Calculated properties

Hf2FeIr2CoGa2 [P-4m2] was studied in PBEsol+DMFT, where its maximum long-time d-shell magnetic moment in the paramagnetic phase equals 0.625 Bohr magnetons and its largest instantaneous d-shell magnetic moment equals 1.704 Bohr magnetons.
Within PBEsol+DMFT, the Pd_Al defect in B2 ruthenium aluminide [Pm-3m] (substituted fraction x = 1/16) is found to have a maximum long-time d-shell magnetic moment in the paramagnetic phase of 0.145 Bohr magnetons and a largest instantaneous d-shell magnetic moment of 1.439 Bohr magnetons.
Within PBEsol+DMFT, the P_N defect in V3AsN [Cmcm] (substituted fraction x = 1/6) is found to have a maximum long-time d-shell magnetic moment in the paramagnetic phase of 0.368 Bohr magnetons and a largest instantaneous d-shell magnetic moment of 1.906 Bohr magnetons.
Within PBEsol+DMFT, the (010) PbFe2HfO6 surface [Pmn21] (t_film = 11.1 Å) (remark: not the ground state) is found to have a maximum long-time d-shell magnetic moment in the paramagnetic phase of 4.717 Bohr magnetons and a largest instantaneous d-shell magnetic moment of 4.743 Bohr magnetons.